Computed values

Calculations on VS₂ (space group P6₃/mmc) (in the unit cell of NbS₂) with LDA (VWN) yield a largest local magnetic moment (spin contribution) of 0.629 μ_B.
Calculations on Zr₆ScGa₂N₃ (space group C2/m) with HISS yield an average volume per atom of 16.7 Å^3/atom.
Calculations on Pd₂CuSn (space group I4/mmm) ((010) in-plane biaxial strain of -3%) with DFT-LDA yield an average DOS within approximately ±0.2 eV of the Fermi level of 0.355 states/eV per atom and an average electron speed at the Fermi level of 8.706 10⁵ m/s.
Calculations on NaFeO₃ (space group R3̄) with r²SCAN yield a largest local magnetic moment (spin contribution) of 2.406 μ_B.
With SG4, we obtain for La₃O₄At (space group P4/mmm) (remark: doubtful) a m_h* (harmonic average over directions) of 2.284 m0.
With DFT-LDA, we obtain for Cu₂AuIn₂ (space group P3m1) an average volume per atom of 17.2 Å^3/atom.
Calculations on Sc2Zn2Sn (space group Cmmm) with HSE03 yield a lowest zone-centre optic mode frequency (negative when imaginary) of 79.00 cm⁻¹.
With GGA-PBEsol, we obtain for NbCd3 (space group Pm-3m) an average DOS within approximately ±0.2 eV of the Fermi level of 0.423 states/eV per atom and an average electron speed at the Fermi level of 4.760 10⁵ m/s.